TiV3Pd8 in C2/m
functional: SevenNet-0 (machine-learned potential)
speed of sound (shear waves, polycrystal): 1.948 km/s
Debye temperature from elastic wave velocities: 266.7 K

InGa3P3As in Pm
functional: DFT-r2SCAN
speed of sound (shear waves, polycrystal): 3.213 km/s
Debye temperature from elastic wave velocities: 378.0 K

Cs3KAc4Cl16 in R-3m
functional: PET-MAD-S 1.6 (machine-learned potential)
speed of sound (shear waves, polycrystal): 1.444 km/s
Debye temperature from elastic wave velocities: 149.9 K

ordered Pt$_5$In$_{0.5}$Ga$_{2.5}$ in No. 10
functional: DFT-r2SCAN
speed of sound (shear waves, polycrystal): 1.747 km/s
Debye temperature from elastic wave velocities: 236.4 K